Computed values

With RPBE at r2SCAN's lattice, we obtain for the nitrogen interstitial neighboring a substitutional arsenic atom in Si (charge 0, Cs symmetry, local vibrational mode: the 2nd highest of 3) a harmonic wavenumber (64-site cell, one k-point) of 651 cm-1.